{"compound": "Cu₂BaS₄", "space_group": "I4₁/a, No. 88", "method": "r2SCAN", "density of states within about 0.4 eV of the Fermi energy [states/eV per atom]": 0.362}
{"compound": "Zn₃HgSe₄", "space_group": "P4̄m2, No. 115", "method": "PBEsol", "mean atomic volume [Å³ per atom]": 24}
{"compound": "MnFeCoNi9", "space_group": "P4mm", "method": "PET-OMat-S (machine-learned potential)", "bulk modulus B0 [GPa]": 175}
{"compound": "Pt₃RhCoLa", "space_group": "Imma, No. 74", "method": "r2SCAN", "remark": "not the ground state", "bulk modulus B0 [GPa]": 167}